DFT results

According to r²SCAN+rVV10, Pca2₁ ZrO2 with Y on 6.25% and Ta on 6.25% of the cation sites (unstressed, one Zr28Y2Ta2O64 SQS, uniform polarization inversion, SA-type oxygen displacement across the cation planes, Pbcm structure on the path) (remark: this method missed its lab check; real films switch at far lower fields) has an intrinsic coercive field from the maximum slope of the switching path, forward of 13.8 MV/cm and an intrinsic coercive field from the maximum slope of the switching path, backward of 13.9 MV/cm.
At the r²SCAN+rVV10 level, Sc-doped wurtzite GaN with Sc on 41.7% of cation sites (film orientation (0001), biaxial strain +3%, one Ga28Sc20N48 SQS, switching path: uniform, via layered hexagonal) (remark: this method missed its lab check; real films switch at far lower fields) shows an intrinsic coercive field from the maximum slope of the switching path, forward of 12.4 MV/cm and an intrinsic coercive field from the maximum slope of the switching path, backward of 12.5 MV/cm.
At the r2SCAN level, polar orthorhombic Hf0.5Zr0.5O2 (space group 29) with cation-site La at 6.25% and compensating O vacancies on 1.56% of the O sublattice ((001) film, -2% biaxial strain, Hf15Zr15La2O63 SQS cell, homogeneous polarization switching with polar and spacer layers interchanged) (remark: the same calculation in r2SCAN+rVV10 missed its lab check; real films switch at far lower fields) shows an intrinsic coercive field from the maximum slope of the switching path, forward of 11.3 MV/cm and an intrinsic coercive field from the maximum slope of the switching path, backward of 4.6 MV/cm.
At the PBEsol level, polar orthorhombic ZrO2 containing Ge on 3.12% of cation sites and uncompensated V_O on 3.12% of O sites (unstressed, one Zr31GeO62 SQS, uniform polarization inversion, SA-type oxygen displacement across the cation planes, Pbcm structure on the path) (remark: the same calculation in r2SCAN+rVV10 missed its lab check; real films switch at far lower fields) shows an intrinsic coercive field from the maximum slope of the switching path, forward of 12.2 MV/cm and an intrinsic coercive field from the maximum slope of the switching path, backward of 12.2 MV/cm.
According to LDA, Pca2_1 ZrO2:(Y,Si) with 6.25% Y and 3.12% Si on the cation sublattice and 1.56% charge-compensating V_O on the O sublattice (zero stress, one Zr29Y2SiO63 SQS supercell, coherent switching path through the t-phase) (remark: the same calculation in r2SCAN+rVV10 missed its lab check; real films switch at far lower fields) has an intrinsic coercive field from the maximum slope of the switching path, forward of 15.3 MV/cm and an intrinsic coercive field from the maximum slope of the switching path, backward of 12.5 MV/cm.
According to LDA, polar orthorhombic (Pca2_1) Hf0.5Zr0.5O2, Sc on 6.25% of cation sites, compensating O vacancies on 1.56% of O sites, uncompensated O vacancies on 1.56% of O sites (zero stress, one Hf15Zr15Sc2O62 SQS supercell, coherent switching path through the t-phase) (remark: the same calculation in r2SCAN+rVV10 missed its lab check; real films switch at far lower fields) has an intrinsic coercive field from the maximum slope of the switching path, forward of 10.6 MV/cm and an intrinsic coercive field from the maximum slope of the switching path, backward of 9.3 MV/cm.
According to PBEsol, polar Pca2₁ orthorhombic HfO2 ((001) thin film, 0% biaxial misfit strain, collective polarization reversal passing through the tetragonal structure) (remark: the same calculation in r2SCAN+rVV10 missed its lab check; real films switch at far lower fields) has an intrinsic coercive field from the maximum slope of the switching path, forward of 17.8 MV/cm and an intrinsic coercive field from the maximum slope of the switching path, backward of 17.8 MV/cm.
At the r2SCAN level, polar orthorhombic (Pca21) HfO2 with Al on 12.5% of the cation sites and compensating vacancies on 3.12% of the O sites, with the dopants filling adjacent cation planes in turn, normal to the polar phase's c axis (stress-free, Hf28Al4O62 cell, uniform polarization reversal with the polar and spacer layers swapping roles) (remark: the same calculation in r2SCAN+rVV10 missed its lab check; real films switch at far lower fields) shows an intrinsic coercive field from the maximum slope of the switching path, forward of 7.7 MV/cm and an intrinsic coercive field from the maximum slope of the switching path, backward of 5.1 MV/cm.
At the r2SCAN level, Sb-doped wurtzite GaN with Sb on 4.17% of cation sites (zero stress, one Ga46Sb2N48 SQS supercell, coherent switching path through the planar layered-hexagonal structure) (remark: the same calculation in r2SCAN+rVV10 missed its lab check; real films switch at far lower fields) shows an intrinsic coercive field from the maximum slope of the switching path, forward of 38.3 MV/cm and an intrinsic coercive field from the maximum slope of the switching path, backward of 38.2 MV/cm.
According to r²SCAN+rVV10, polar orthorhombic Hf0.5Zr0.5O2 (space group 29) with cation-site Er at 6.25% and compensating O vacancies on 1.56% of the O sublattice (zero stress, one Hf15Zr15Er2O63 SQS supercell, coherent switching path through the t-phase) (remark: this method missed its lab check; real films switch at far lower fields) has an intrinsic coercive field from the maximum slope of the switching path, forward of 10.7 MV/cm and an intrinsic coercive field from the maximum slope of the switching path, backward of 8.9 MV/cm.
At the r²SCAN+rVV10 level, B-doped wurtzite GaN with B on 16.7% of cation sites (film orientation (0001), biaxial strain +3%, one Ga40B8N48 SQS, switching path: uniform, via layered hexagonal) (remark: this method missed its lab check; real films switch at far lower fields) shows an intrinsic coercive field from the maximum slope of the switching path, forward of 35.3 MV/cm and an intrinsic coercive field from the maximum slope of the switching path, backward of 35.5 MV/cm.
At the LDA level, polar orthorhombic (Pca21) ZrO2 with Ga on 6.25% of the cation sites and F on 3.12% of the anion sites (stress-free cell, one SQS of composition Zr30Ga2O62F2, uniform +P to -P reversal, polar ↔ spacer layers) (remark: the same calculation in r2SCAN+rVV10 missed its lab check; real films switch at far lower fields) shows an intrinsic coercive field from the maximum slope of the switching path, forward of 9.1 MV/cm and an intrinsic coercive field from the maximum slope of the switching path, backward of 5.4 MV/cm.
According to r2SCAN, polar orthorhombic ZrO2 containing Sn on 6.25% of cation sites and uncompensated V_O on 3.12% of O sites (stress-free cell, one SQS of composition Zr30Sn2O62, uniform +P to -P reversal, polar ↔ spacer layers) (remark: the same calculation in r2SCAN+rVV10 missed its lab check; real films switch at far lower fields) has an intrinsic coercive field from the maximum slope of the switching path, forward of 8.0 MV/cm and an intrinsic coercive field from the maximum slope of the switching path, backward of 3.5 MV/cm.
At the r²SCAN+rVV10 level, Mg-doped wurtzite ZnO with Mg on 50% of cation sites (film orientation (0001), biaxial strain +3%, one Zn24Mg24O48 SQS, switching path: uniform, via layered hexagonal) (remark: this method missed its lab check; real films switch at far lower fields) shows an intrinsic coercive field from the maximum slope of the switching path, forward of 4.4 MV/cm and an intrinsic coercive field from the maximum slope of the switching path, backward of 4.4 MV/cm.
At the r2SCAN level, wurtzite AlN with Zn on 25% of the cation sites and V on 12.5% of the cation sites (stress-free, one quasi-random Al30Zn12V6N48 cell, uniform polarization reversal through the layered hexagonal structure) (remark: the same calculation in r2SCAN+rVV10 missed its lab check; real films switch at far lower fields) shows an intrinsic coercive field from the maximum slope of the switching path, forward of 24.1 MV/cm and an intrinsic coercive field from the maximum slope of the switching path, backward of 24.2 MV/cm.
According to PBEsol, Pca2_1 Hf0.5Zr0.5O2:W with 6.25% W and 3.12% charge-compensating vacancies, both on the cation sublattice (zero stress, one Zr15Hf14W2O64 SQS supercell, coherent switching path through the t-phase) (remark: the same calculation in r2SCAN+rVV10 missed its lab check; the tetragonal structure is distorted; real films switch at far lower fields) has an intrinsic coercive field from the maximum slope of the switching path, forward of 12.3 MV/cm and an intrinsic coercive field from the maximum slope of the switching path, backward of 10.9 MV/cm.
According to r2SCAN, Pca2_1 Hf0.5Zr0.5O2:(La,Y) with 3.12% La and 3.12% Y on the cation sublattice and 1.56% charge-compensating V_O on the O sublattice (stress-free cell, one SQS of composition Hf15Zr15LaYO63, uniform +P to -P reversal, polar ↔ spacer layers) (remark: the same calculation in r2SCAN+rVV10 missed its lab check; another path to the same state is lower; real films switch at far lower fields) has an intrinsic coercive field from the maximum slope of the switching path, forward of 13.3 MV/cm and an intrinsic coercive field from the maximum slope of the switching path, backward of 11.5 MV/cm.
At the PBEsol level, polar orthorhombic ZrO2 (space group 29) with cation-site Mg at 9.38% and compensating O vacancies on 4.69% of the O sublattice (zero stress, one Zr29Mg3O61 SQS supercell, coherent switching path through the t-phase) (remark: the same calculation in r2SCAN+rVV10 missed its lab check; a more distorted form of the stress-free polar phase is lower; probably an upper bound; real films switch at far lower fields) shows an intrinsic coercive field from the maximum slope of the switching path, forward of 7.8 MV/cm and an intrinsic coercive field from the maximum slope of the switching path, backward of 6.0 MV/cm.
According to LDA, Y-doped wurtzite Al0.75Sc0.25N with Y on 8.33% of cation sites (film orientation (0001), biaxial strain -2%, one Al32Sc12Y4N48 SQS, switching path: uniform, via layered hexagonal) (remark: the same calculation in r2SCAN+rVV10 missed its lab check; real films switch at far lower fields) has an intrinsic coercive field from the maximum slope of the switching path, forward of 31.6 MV/cm and an intrinsic coercive field from the maximum slope of the switching path, backward of 30.4 MV/cm.
According to r2SCAN, Pca2₁ ZrO2 with Y on 6.25% and Ta on 6.25% of the cation sites (ε = 0% (biaxial), (001) film, Zr28Y2Ta2O64 SQS supercell, uniform P reversal, oxygen moving across the cation planes via a Pbcm structure) (remark: the same calculation in r2SCAN+rVV10 missed its lab check; real films switch at far lower fields) has an intrinsic coercive field from the maximum slope of the switching path, forward of 15.0 MV/cm and an intrinsic coercive field from the maximum slope of the switching path, backward of 15.1 MV/cm.
At the r2SCAN level, polar orthorhombic Hf0.5Zr0.5O2 (space group 29) with cation-site Ga at 6.25% and compensating O vacancies on 1.56% of the O sublattice ((001) film, -1% biaxial strain, Hf15Zr15Ga2O63 SQS cell, homogeneous polarization switching with polar and spacer layers interchanged) (remark: the same calculation in r2SCAN+rVV10 missed its lab check; real films switch at far lower fields) shows an intrinsic coercive field from the maximum slope of the switching path, forward of 8.6 MV/cm and an intrinsic coercive field from the maximum slope of the switching path, backward of 6.1 MV/cm.
According to LDA, polar orthorhombic (Pca21) HfO2 with Ce on 3.12% of the cation sites (unstressed, one Hf31CeO64 SQS, uniform polarization inversion, SA-type oxygen displacement across the cation planes, Pbcm structure on the path) (remark: the same calculation in r2SCAN+rVV10 missed its lab check; real films switch at far lower fields) has an intrinsic coercive field from the maximum slope of the switching path, forward of 17.8 MV/cm and an intrinsic coercive field from the maximum slope of the switching path, backward of 17.8 MV/cm.
According to r2SCAN, wurtzite GaN with Y on 33.3% of the cation sites ((0001) film at -3% biaxial strain, one quasi-random Ga32Y16N48 cell, uniform polarization reversal through the layered hexagonal structure) (remark: the same calculation in r2SCAN+rVV10 missed its lab check; real films switch at far lower fields) has an intrinsic coercive field from the maximum slope of the switching path, forward of 38.5 MV/cm and an intrinsic coercive field from the maximum slope of the switching path, backward of 39.3 MV/cm.
According to r2SCAN, wurtzite Zn0.67Mg0.33O with 2.08% uncompensated vacancies on the oxygen sublattice (zero stress, one Zn32Mg16O47 SQS supercell, coherent switching path through the planar layered-hexagonal structure) (remark: the same calculation in r2SCAN+rVV10 missed its lab check; real films switch at far lower fields) has an intrinsic coercive field from the maximum slope of the switching path, forward of 13.2 MV/cm and an intrinsic coercive field from the maximum slope of the switching path, backward of 13.2 MV/cm.
According to PBEsol, polar orthorhombic (Pca21) HfO2 with Si on 3.12% of the cation sites (unstressed, one Hf31SiO64 SQS, uniform polarization inversion, SA-type oxygen displacement across the cation planes, Pbcm structure on the path) (remark: the same calculation in r2SCAN+rVV10 missed its lab check; real films switch at far lower fields) has an intrinsic coercive field from the maximum slope of the switching path, forward of 19.8 MV/cm and an intrinsic coercive field from the maximum slope of the switching path, backward of 20.0 MV/cm.
According to r2SCAN, polar orthorhombic Hf0.5Zr0.5O2 (space group 29) with cation-site Al at 6.25% and compensating O vacancies on 1.56% of the O sublattice ((111) film, 0% biaxial strain, Hf15Zr15Al2O63 SQS cell, homogeneous polarization switching with polar and spacer layers interchanged) (remark: the same calculation in r2SCAN+rVV10 missed its lab check; another path to the same state is lower; real films switch at far lower fields) has an intrinsic coercive field from the maximum slope of the switching path, forward of 8.5 MV/cm and an intrinsic coercive field from the maximum slope of the switching path, backward of 6.4 MV/cm.
At the r2SCAN level, polar orthorhombic (Pca21) ZrO2 with Sc on 6.25% of the cation sites and compensating vacancies on 1.56% of the O sites ((001) film at -2% biaxial strain, one quasi-random Zr30Sc2O63 cell, uniform polarization reversal with oxygen crossing the cation planes, through Pbcm) (remark: the same calculation in r2SCAN+rVV10 missed its lab check; real films switch at far lower fields) shows an intrinsic coercive field from the maximum slope of the switching path, forward of 16.3 MV/cm and an intrinsic coercive field from the maximum slope of the switching path, backward of 16.9 MV/cm.
At the r2SCAN level, polar orthorhombic (Pca21) Hf0.5Zr0.5O2 with Ga on 6.25% of the cation sites and compensating vacancies on 1.56% of the O sites (stress-free, one quasi-random Hf15Zr15Ga2O63 cell, uniform polarization reversal with oxygen crossing the cation planes, through Pbcm) (remark: the same calculation in r2SCAN+rVV10 missed its lab check; real films switch at far lower fields) shows an intrinsic coercive field from the maximum slope of the switching path, forward of 17.1 MV/cm and an intrinsic coercive field from the maximum slope of the switching path, backward of 15.3 MV/cm.
At the r2SCAN level, La-doped wurtzite Al0.67Sc0.33N with La on 8.33% of cation sites (film orientation (0001), biaxial strain +3%, one Al28Sc16La4N48 SQS, switching path: uniform, via layered hexagonal) (remark: the same calculation in r2SCAN+rVV10 missed its lab check; real films switch at far lower fields) shows an intrinsic coercive field from the maximum slope of the switching path, forward of 16.6 MV/cm and an intrinsic coercive field from the maximum slope of the switching path, backward of 17.6 MV/cm.
At the r2SCAN level, polar orthorhombic (Pca21) ZrO2 with Ca on 3.12% of the cation sites and compensating vacancies on 1.56% of the O sites ((111) film at -2% biaxial strain, one quasi-random Zr31CaO63 cell, uniform polarization reversal with oxygen crossing the cation planes, through Pbcm) (remark: the same calculation in r2SCAN+rVV10 missed its lab check; real films switch at far lower fields) shows an intrinsic coercive field from the maximum slope of the switching path, forward of 14.3 MV/cm and an intrinsic coercive field from the maximum slope of the switching path, backward of 15.6 MV/cm.
According to r²SCAN+rVV10, In-doped wurtzite Al0.75Sc0.25N with In on 12.5% of cation sites (zero stress, one Al30Sc12In6N48 SQS supercell, coherent switching path through the planar layered-hexagonal structure) (remark: this method missed its lab check; real films switch at far lower fields) has an intrinsic coercive field from the maximum slope of the switching path, forward of 19.3 MV/cm and an intrinsic coercive field from the maximum slope of the switching path, backward of 19.0 MV/cm.
At the PBEsol level, polar orthorhombic (Pca21) ZrO2 with Ge on 6.25% of the cation sites (ε = 0% (biaxial), (001) film, Zr30Ge2O64 SQS supercell, uniform P reversal, oxygen moving across the cation planes via a Pbcm structure) (remark: the same calculation in r2SCAN+rVV10 missed its lab check; real films switch at far lower fields) shows an intrinsic coercive field from the maximum slope of the switching path, forward of 17.2 MV/cm and an intrinsic coercive field from the maximum slope of the switching path, backward of 17.2 MV/cm.